Simulation summary

Formula  Functional  Remark  Result
HfTe₂(0001)/TbVO₄(110)  r2SCAN+rVV10 with HSE06 band edges  this method failed a lab check: a barrier's change between two metals on one substrate; 4f levels left out  n-SBH 0.57 eV; p-SBH 3.89 eV
In₀.₃₇₅Al₀.₂₅Ga₀.₃₇₅As/GaAs₁₋ₓSbₓ (x = 0.6875) heterojunction, pseudomorphic on InP(001)  HSE06 + spin-orbit coupling  -  CBO (GaAs₀.₃₁₂₅Sb₀.₆₈₇₅ − In₀.₃₇₅Al₀.₂₅Ga₀.₃₇₅As) 0.319 eV; VBO (In₀.₃₇₅Al₀.₂₅Ga₀.₃₇₅As − GaAs₀.₃₁₂₅Sb₀.₆₈₇₅) -0.664 eV; calculated band gap of In₀.₃₇₅Al₀.₂₅Ga₀.₃₇₅As 0.997 eV; calculated band gap of GaAs₀.₃₁₂₅Sb₀.₆₈₇₅ 0.652 eV
Nb₂Se₉(001) covered by LaOBr(001)  r2SCAN+rVV10  -  W_sep 0.12 J/m^2; smallest cross-interface atomic separation 3.37 angstrom; interface dipole Δ 0.27 eV
film of TiAl₂ on 4H-SiC(000-1)  r²SCAN  -  interfacial energy 1.57 J/m^2